First-principles data

Task: estimate the PBEsol + Boltzmann transport result for CsCl-type RuSi(110) surface with an annealed, randomly deposited O coverage of 8.3 nm⁻² (mean of 2 samples, 96 Å² surface cell) (remark: the same calculation in r2SCAN missed its lab check on pure metals; a wider cell would probably scatter more).
Answer: degree of diffuse electron scattering, 1 - p (0 when purely specular) 0.548, excess resistivity × film thickness per surface, thick-film limit, mean over current directions 17.01 μΩ cm nm, resistivity size-effect coefficient per surface, Δρ × t, thick-film limit, transport along [001] 13.90 μΩ cm nm and resistivity size-effect coefficient per surface, Δρ × t, thick-film limit, transport along [1$\bar{1}$0] 20.12 μΩ cm nm

Task: estimate the PBEsol + Boltzmann transport result for Al-terminated θ-CuAl2(110) roughened by a compact island of about half a monolayer of its own atoms (cut with its top layer 1.35 Å above the next (Al) layer, termination variant 1, 163 Å² surface cell) (remark: the same calculation in r2SCAN missed its lab check on pure metals).
Answer: degree of diffuse electron scattering, 1 - p (0 when purely specular) 0.849, excess resistivity × film thickness per surface, thick-film limit, mean over current directions 10.61 μΩ cm nm, resistivity size-effect coefficient per surface, Δρ × t, thick-film limit, transport along [001] 10.44 μΩ cm nm and resistivity size-effect coefficient per surface, Δρ × t, thick-film limit, transport along [1$\bar{1}$0] 10.75 μΩ cm nm

Task: estimate the r²SCAN + Boltzmann transport result for Al-terminated CsCl-type NiAl(100) with an ordered adlayer of one O atom per primitive surface cell (primitive surface cell) (remark: this method missed its lab check on pure metals; the layer's order was imposed; the layer has no moiré or disorder to scatter from).
Answer: degree of diffuse electron scattering, 1 - p (0 when purely specular) 0.340 and thickness-normalised excess resistivity Δρ·d for one surface of a thick film 3.87 μΩ cm nm

Q: What does LAK + Boltzmann transport give for atomically flat, clean C40 VSi$_2$ (10$\bar{1}$0) surface with V termination (cut with its top layer 0.64 Å above the next (Si) layer, primitive surface cell) (remark: the same calculation in r2SCAN missed its lab check on pure metals)?
A: The degree of diffuse electron scattering, 1 - p (0 when purely specular) is 0.427, the excess resistivity × film thickness per surface, thick-film limit, mean over current directions is 12.51 μΩ cm nm, the resistivity size-effect coefficient per surface, Δρ × t, thick-film limit, transport along [1$\bar{2}$10] is 15.16 μΩ cm nm, the resistivity size-effect coefficient per surface, Δρ × t, thick-film limit, transport along [0001] is 9.86 μΩ cm nm, the diffuse scattering fraction 1 - p before relaxation (0 for specular scattering) is 0.428 and the thickness-normalised excess resistivity Δρ·d for one surface of a thick film, 100% diffuse scattering is 29.31 μΩ cm nm.

Q: What does PBEsol + Boltzmann transport give for Pd/Si-terminated Fe2P-type Pd2Si(0001) roughened by 0.5 monolayer of its own atoms on random lattice sites (mean of 2 samples, cut with its top layer 1.75 Å above the next (Pd/Si) layer, termination variant 1, 145 Å² surface cell) (remark: the same calculation in r2SCAN missed its lab check on pure metals)?
A: The degree of diffuse electron scattering, 1 - p (0 when purely specular) is 0.715 and the thickness-normalised excess resistivity Δρ·d for one surface of a thick film is 37.05 μΩ cm nm.

Q: What does PBEsol + Boltzmann transport give for fcc Cu(110) roughened by a half-monolayer strip of its own atoms between two straight steps (steps about 14.3 Å apart, 72 Å² surface cell) (remark: the same calculation in r2SCAN missed its lab check)?
A: The degree of diffuse electron scattering, 1 - p (0 when purely specular) is 0.234, the excess resistivity × film thickness per surface, thick-film limit, mean over current directions is 3.07 μΩ cm nm, the size-effect resistivity increase × thickness for one surface (thick film, J ∥ [1$\bar{1}$0], J ∥ steps) is 0.82 μΩ cm nm and the thickness times the resistivity added by one surface of a thick film, for current crossing the steps along [001] is 5.31 μΩ cm nm.

Q: What does LAK + Boltzmann transport give for Al-terminated θ-CuAl2(110) under a thin melt-quenched Al2O3 layer (layer of 49 atoms per nm², mean of 2 samples, cut with its top layer 1.35 Å above the next (Al) layer, termination variant 1, 163 Å² surface cell) (remark: the same calculation in r2SCAN missed its lab check on pure metals; a learned potential made the layer)?
A: The degree of diffuse electron scattering, 1 - p (0 when purely specular) is 0.772, the excess resistivity × film thickness per surface, thick-film limit, mean over current directions is 10.38 μΩ cm nm, the resistivity size-effect coefficient per surface, Δρ × t, thick-film limit, transport along [001] is 9.45 μΩ cm nm and the resistivity size-effect coefficient per surface, Δρ × t, thick-film limit, transport along [1$\bar{1}$0] is 11.31 μΩ cm nm.

Task: estimate the LAK + Boltzmann transport result for Al-terminated D022 Al3Nb(101) with a flat, clean surface (cut with its top layer 0.88 Å above the next (Nb) layer, primitive surface cell) (remark: the same calculation in r2SCAN missed its lab check on pure metals).
Answer: degree of diffuse electron scattering, 1 - p (0 when purely specular) 0.462, excess resistivity × film thickness per surface, thick-film limit, mean over current directions 72.58 μΩ cm nm, resistivity size-effect coefficient per surface, Δρ × t, thick-film limit, transport along [010] 41.54 μΩ cm nm, resistivity size-effect coefficient per surface, Δρ × t, thick-film limit, transport along [10$\bar{1}$] 103.43 μΩ cm nm, diffuse scattering fraction 1 - p before relaxation (0 for specular scattering) 0.461 and thickness-normalised excess resistivity Δρ·d for one surface of a thick film, 100% diffuse scattering 157.07 μΩ cm nm

Task: estimate the PBEsol + spin-orbit coupling + Boltzmann transport result for fcc Ir(110) with one adsorbed C atom per cell (125 Å² surface cell) (remark: the same calculation in r2SCAN missed its lab check).
Answer: degree of diffuse electron scattering, 1 - p (0 when purely specular) 0.588, excess resistivity × film thickness per surface, thick-film limit, mean over current directions 4.32 μΩ cm nm, resistivity size-effect coefficient per surface, Δρ × t, thick-film limit, transport along [1$\bar{1}$0] 3.55 μΩ cm nm, resistivity size-effect coefficient per surface, Δρ × t, thick-film limit, transport along [001] 5.08 μΩ cm nm, diffuse scattering cross-section per defect, σ$_{diff}$ 19.0 Å² and rise in ρd above the clean-surface value, normalised to one defect per nm² 1.40 μΩ cm nm

Task: estimate the PBEsol + Boltzmann transport result for Si-terminated fluorite CoSi2(111) with 8.2 C atoms per nm², deposited at random and annealed (mean of 2 samples, cut with its top layer 0.77 Å above the next (Co) layer, 147 Å² surface cell) (remark: the same calculation in r2SCAN missed its lab check on pure metals).
Answer: degree of diffuse electron scattering, 1 - p (0 when purely specular) 0.805 and thickness-normalised excess resistivity Δρ·d for one surface of a thick film 14.96 μΩ cm nm

Q: What does LAK + Boltzmann transport give for C1 (fluorite) AuAl$_2$(110) with one O* adsorbate per cell (153 Å² surface cell) (remark: the same calculation in r2SCAN missed its lab check on pure metals; the bare face reconstructs in this cell)?
A: The degree of diffuse electron scattering, 1 - p (0 when purely specular) is 0.456, the excess resistivity × film thickness per surface, thick-film limit, mean over current directions is 8.11 μΩ cm nm, the resistivity size-effect coefficient per surface, Δρ × t, thick-film limit, transport along [1$\bar{1}$0] is 7.29 μΩ cm nm, the resistivity size-effect coefficient per surface, Δρ × t, thick-film limit, transport along [001] is 8.92 μΩ cm nm, the diffuse scattering cross-section per defect, σ$_{diff}$ is 26.9 Å² and the rise in ρd above the clean-surface value, normalised to one defect per nm² is 4.78 μΩ cm nm.

Task: estimate the r²SCAN + Boltzmann transport result for MnP-type RhSi(010) under a thin melt-quenched TiN layer (layer of 44 atoms per nm², mean of 2 samples, 142 Å² surface cell) (remark: this method missed its lab check on pure metals; a learned potential made the layer; so thin a layer can crystallize, which makes the result depend on the cell).
Answer: degree of diffuse electron scattering, 1 - p (0 when purely specular) 0.832, excess resistivity × film thickness per surface, thick-film limit, mean over current directions 165.75 μΩ cm nm, resistivity size-effect coefficient per surface, Δρ × t, thick-film limit, transport along [100] 297.59 μΩ cm nm and resistivity size-effect coefficient per surface, Δρ × t, thick-film limit, transport along [001] 35.85 μΩ cm nm

Q: What does PBEsol + Boltzmann transport give for the Si-terminated (001) surface of MnP-type NiSi with one H adatom per supercell (cut with its top layer 0.59 Å above the next (Ni) layer, 103 Å² surface cell) (remark: the same calculation in r2SCAN missed its lab check on pure metals; the bare face reconstructs in this cell)?
A: The degree of diffuse electron scattering, 1 - p (0 when purely specular) is 0.473, the excess resistivity × film thickness per surface, thick-film limit, mean over current directions is 8.20 μΩ cm nm, the resistivity size-effect coefficient per surface, Δρ × t, thick-film limit, transport along [010] is 9.91 μΩ cm nm, the resistivity size-effect coefficient per surface, Δρ × t, thick-film limit, transport along [100] is 6.52 μΩ cm nm, the diffuse scattering cross-section per defect, σ$_{diff}$ is 5.3 Å² and the rise in ρd above the clean-surface value, normalised to one defect per nm² is 0.92 μΩ cm nm.

Q: What does r²SCAN + Boltzmann transport give for D513 Ni2Al3(11-20) with 8.1 O atoms per nm², deposited at random and annealed (mean of 2 samples, 135 Å² surface cell) (remark: this method missed its lab check on pure metals)?
A: The degree of diffuse electron scattering, 1 - p (0 when purely specular) is 0.816, the excess resistivity × film thickness per surface, thick-film limit, mean over current directions is 24.83 μΩ cm nm, the resistivity size-effect coefficient per surface, Δρ × t, thick-film limit, transport along [0001] is 29.73 μΩ cm nm and the resistivity size-effect coefficient per surface, Δρ × t, thick-film limit, transport along [1$\bar{1}$00] is 19.92 μΩ cm nm.

Task: estimate the PBEsol + Boltzmann transport result for CsCl-type RuAl(110) surface with an annealed, randomly deposited Cl coverage of 4.0 nm⁻² (mean of 2 samples, 101 Å² surface cell) (remark: the same calculation in r2SCAN missed its lab check on pure metals).
Answer: degree of diffuse electron scattering, 1 - p (0 when purely specular) 0.591, excess resistivity × film thickness per surface, thick-film limit, mean over current directions 6.42 μΩ cm nm, resistivity size-effect coefficient per surface, Δρ × t, thick-film limit, transport along [001] 3.34 μΩ cm nm and resistivity size-effect coefficient per surface, Δρ × t, thick-film limit, transport along [1$\bar{1}$0] 9.50 μΩ cm nm

Task: estimate the r²SCAN + Boltzmann transport result for bcc Mo(211) slab with one N adsorbate atom per surface supercell (146 Å² surface cell) (remark: this method missed its lab check).
Answer: degree of diffuse electron scattering, 1 - p (0 when purely specular) 0.567, excess resistivity × film thickness per surface, thick-film limit, mean over current directions 6.51 μΩ cm nm, resistivity size-effect coefficient per surface, Δρ × t, thick-film limit, transport along [1$\bar{1}$$\bar{1}$] 5.65 μΩ cm nm, resistivity size-effect coefficient per surface, Δρ × t, thick-film limit, transport along [01$\bar{1}$] 7.37 μΩ cm nm, diffuse scattering cross-section per defect, σ$_{diff}$ 26.9 Å² and rise in ρd above the clean-surface value, normalised to one defect per nm² 3.08 μΩ cm nm

Q: What does r²SCAN + Boltzmann transport give for hexagonal close-packed Ru(10$\bar{1}$1) coated with a thin melt-quenched Al$_2$O$_3$ film (layer of 52 atoms per nm², mean of 2 samples, cut with its top layer 0.34 Å above the next, 105 Å² surface cell) (remark: this method missed its lab check; a learned potential made the layer)?
A: The degree of diffuse electron scattering, 1 - p (0 when purely specular) is 0.780, the excess resistivity × film thickness per surface, thick-film limit, mean over current directions is 7.03 μΩ cm nm, the resistivity size-effect coefficient per surface, Δρ × t, thick-film limit, transport along [1$\bar{2}$10] is 7.07 μΩ cm nm and the resistivity size-effect coefficient per surface, Δρ × t, thick-film limit, transport along [10$\bar{1}$$\bar{2}$] is 6.99 μΩ cm nm.

Q: What does r²SCAN + Boltzmann transport give for bcc W(100) roughened by a two-layer-high mound of about one monolayer of its own atoms (161 Å² surface cell) (remark: this method missed its lab check; the bare face reconstructs in this cell)?
A: The degree of diffuse electron scattering, 1 - p (0 when purely specular) is 0.875 and the thickness-normalised excess resistivity Δρ·d for one surface of a thick film is 17.02 μΩ cm nm.

Task: estimate the PBEsol + spin-orbit coupling + Boltzmann transport result for ideal flat Pt-terminated Pt$_2$Si(101) surface of the I4/mmm phase, free of adsorbates (cut with its top layer 0.82 Å above the next (Si) layer, primitive surface cell) (remark: the same calculation in r2SCAN missed its lab check on pure metals).
Answer: degree of diffuse electron scattering, 1 - p (0 when purely specular) 0.738, excess resistivity × film thickness per surface, thick-film limit, mean over current directions 20.13 μΩ cm nm, resistivity size-effect coefficient per surface, Δρ × t, thick-film limit, transport along [010] 17.94 μΩ cm nm, resistivity size-effect coefficient per surface, Δρ × t, thick-film limit, transport along [10$\bar{1}$] 22.38 μΩ cm nm, diffuse scattering fraction 1 - p before relaxation (0 for specular scattering) 0.718 and thickness-normalised excess resistivity Δρ·d for one surface of a thick film, 100% diffuse scattering 27.26 μΩ cm nm

Q: What does r²SCAN + Boltzmann transport give for fcc Rh(111) surface with one Al adatom per surface cell (100 Å² surface cell) (remark: this method missed its lab check)?
A: The degree of diffuse electron scattering, 1 - p (0 when purely specular) is 0.734, the thickness-normalised excess resistivity Δρ·d for one surface of a thick film is 3.81 μΩ cm nm, the diffuse scattering cross-section per defect, σ$_{diff}$ is 10.0 Å² and the rise in ρd above the clean-surface value, normalised to one defect per nm² is 0.52 μΩ cm nm.

Task: estimate the LAK + Boltzmann transport result for thin melt-quenched Si$_3$N$_4$ film on fcc Ir(100) (layer of 47 atoms per nm², mean of 2 samples, 118 Å² surface cell) (remark: the same calculation in r2SCAN missed its lab check; a learned potential made the layer).
Answer: degree of diffuse electron scattering, 1 - p (0 when purely specular) 0.889 and thickness-normalised excess resistivity Δρ·d for one surface of a thick film 6.67 μΩ cm nm

Task: estimate the r²SCAN + Boltzmann transport result for Si-terminated fluorite NiSi2(100) with a flat, clean surface (primitive surface cell) (remark: this method missed its lab check on pure metals).
Answer: degree of diffuse electron scattering, 1 - p (0 when purely specular) 0.093, thickness-normalised excess resistivity Δρ·d for one surface of a thick film 1.88 μΩ cm nm, diffuse scattering fraction 1 - p before relaxation (0 for specular scattering) 0.110 and thickness-normalised excess resistivity Δρ·d for one surface of a thick film, 100% diffuse scattering 20.18 μΩ cm nm

Q: What does PBEsol + Boltzmann transport give for Al-terminated Os2Al3-type Os2Al3(001) with a flat, clean surface (cut with its top layer 1.26 Å above the next (Os) layer, primitive surface cell) (remark: the same calculation in r2SCAN missed its lab check on pure metals)?
A: The degree of diffuse electron scattering, 1 - p (0 when purely specular) is 0.006, the thickness-normalised excess resistivity Δρ·d for one surface of a thick film is 0.06 μΩ cm nm, the diffuse scattering fraction 1 - p before relaxation (0 for specular scattering) is 0.002 and the thickness-normalised excess resistivity Δρ·d for one surface of a thick film, 100% diffuse scattering is 10.18 μΩ cm nm.

Task: estimate the LAK + Boltzmann transport result for Cl adatom on hcp Ru(0001), one per simulation cell (101 Å² surface cell) (remark: the same calculation in r2SCAN missed its lab check).
Answer: degree of diffuse electron scattering, 1 - p (0 when purely specular) 0.159, thickness-normalised excess resistivity Δρ·d for one surface of a thick film 1.14 μΩ cm nm, diffuse scattering cross-section per defect, σ$_{diff}$ 12.5 Å² and rise in ρd above the clean-surface value, normalised to one defect per nm² 0.90 μΩ cm nm

Task: estimate the PBEsol + spin-orbit coupling + Boltzmann transport result for CsCl-type IrAl(110) with 7.9 C atoms per nm², deposited at random and annealed (mean of 2 samples, 101 Å² surface cell) (remark: the same calculation in r2SCAN missed its lab check on pure metals; a wider cell would probably scatter more).
Answer: degree of diffuse electron scattering, 1 - p (0 when purely specular) 0.444, excess resistivity × film thickness per surface, thick-film limit, mean over current directions 19.28 μΩ cm nm, resistivity size-effect coefficient per surface, Δρ × t, thick-film limit, transport along [001] 15.65 μΩ cm nm and resistivity size-effect coefficient per surface, Δρ × t, thick-film limit, transport along [1$\bar{1}$0] 22.80 μΩ cm nm

Task: estimate the LAK + Boltzmann transport result for fcc Cu(111) under a thin melt-quenched Si3N4 layer (layer of 47 atoms per nm², mean of 2 samples, 89 Å² surface cell) (remark: the same calculation in r2SCAN missed its lab check; a learned potential made the layer).
Answer: degree of diffuse electron scattering, 1 - p (0 when purely specular) 0.908 and thickness-normalised excess resistivity Δρ·d for one surface of a thick film 10.67 μΩ cm nm

Q: What does r²SCAN + Boltzmann transport give for Al-terminated C2/m CuAl(001) with one adsorbed O atom per cell (cut with its top layer 0.22 Å above the next (Al) layer, termination variant 1, 146 Å² surface cell, cell with β = 125°) (remark: this method missed its lab check on pure metals; the bare face reconstructs in this cell; includes a change of the whole surface's reconstruction)?
A: The degree of diffuse electron scattering, 1 - p (0 when purely specular) is 0.824, the excess resistivity × film thickness per surface, thick-film limit, mean over current directions is 19.32 μΩ cm nm, the resistivity size-effect coefficient per surface, Δρ × t, thick-film limit, transport along [010] is 12.72 μΩ cm nm, the resistivity size-effect coefficient per surface, Δρ × t, thick-film limit, transport along [100] is 25.87 μΩ cm nm, the diffuse scattering cross-section per defect, σ$_{diff}$ is 37.4 Å² and the rise in ρd above the clean-surface value, normalised to one defect per nm² is 8.77 μΩ cm nm.

Q: What does PBEsol + Boltzmann transport give for fcc Al(111) surface with one Si adatom per surface cell (111 Å² surface cell) (remark: the same calculation in r2SCAN missed its lab check)?
A: The degree of diffuse electron scattering, 1 - p (0 when purely specular) is 0.621, the thickness-normalised excess resistivity Δρ·d for one surface of a thick film is 5.54 μΩ cm nm, the diffuse scattering cross-section per defect, σ$_{diff}$ is 14.5 Å² and the rise in ρd above the clean-surface value, normalised to one defect per nm² is 1.29 μΩ cm nm.

Q: What does LAK + Boltzmann transport give for Pnma Rh2Si(010) with 7.5 O atoms per nm², deposited at random and annealed (mean of 2 samples, 80 Å² surface cell) (remark: the same calculation in r2SCAN missed its lab check on pure metals; a wider cell would probably scatter more)?
A: The degree of diffuse electron scattering, 1 - p (0 when purely specular) is 0.662, the excess resistivity × film thickness per surface, thick-film limit, mean over current directions is 15.87 μΩ cm nm, the resistivity size-effect coefficient per surface, Δρ × t, thick-film limit, transport along [100] is 21.26 μΩ cm nm and the resistivity size-effect coefficient per surface, Δρ × t, thick-film limit, transport along [001] is 10.47 μΩ cm nm.

Task: estimate the PBEsol + Boltzmann transport result for I4/mmm Pt2Si(112) under a thin melt-quenched TiN layer (layer of 44 atoms per nm², mean of 2 samples, 137 Å² surface cell) (remark: the same calculation in r2SCAN missed its lab check on pure metals; a learned potential made the layer; so thin a layer can crystallize, which makes the result depend on the cell).
Answer: degree of diffuse electron scattering, 1 - p (0 when purely specular) 0.955, excess resistivity × film thickness per surface, thick-film limit, mean over current directions 28.85 μΩ cm nm, resistivity size-effect coefficient per surface, Δρ × t, thick-film limit, transport along [11$\bar{1}$] 25.80 μΩ cm nm and resistivity size-effect coefficient per surface, Δρ × t, thick-film limit, transport along [1$\bar{1}$0] 31.83 μΩ cm nm

Q: What does LAK + Boltzmann transport give for Al-terminated θ-CuAl2(100) under a thin melt-quenched SiO2 layer (layer of 39 atoms per nm², mean of 2 samples, cut with its top layer 1.09 Å above the next (Al) layer, 115 Å² surface cell) (remark: the same calculation in r2SCAN missed its lab check on pure metals; a learned potential made the layer; the bare face reconstructs in this cell)?
A: The degree of diffuse electron scattering, 1 - p (0 when purely specular) is 0.811, the excess resistivity × film thickness per surface, thick-film limit, mean over current directions is 12.06 μΩ cm nm, the resistivity size-effect coefficient per surface, Δρ × t, thick-film limit, transport along [001] is 10.61 μΩ cm nm and the resistivity size-effect coefficient per surface, Δρ × t, thick-film limit, transport along [010] is 13.52 μΩ cm nm.

Q: What does LAK + Boltzmann transport give for MnP-type PtSi(010) surface with an annealed, randomly deposited O coverage of 8.2 nm⁻² (mean of 2 samples, 134 Å² surface cell) (remark: the same calculation in r2SCAN missed its lab check on pure metals)?
A: The degree of diffuse electron scattering, 1 - p (0 when purely specular) is 0.645, the excess resistivity × film thickness per surface, thick-film limit, mean over current directions is 18.49 μΩ cm nm, the resistivity size-effect coefficient per surface, Δρ × t, thick-film limit, transport along [100] is 19.97 μΩ cm nm and the resistivity size-effect coefficient per surface, Δρ × t, thick-film limit, transport along [001] is 17.01 μΩ cm nm.